Within r²SCAN, AgCu3Al4O8 (space group R-3m, no. 166) is found to have a volume of 10.2 Å³/atom.

Within HSE06 with spin-orbit coupling, Cu3Hg2I7 (space group C222_1, no. 20) is found to have an excess of the least direct gap over the band gap by HSE06 with spin-orbit coupling of 0.00 eV and a narrowing of HSE06's band gap by spin-orbit coupling of 0.20 eV.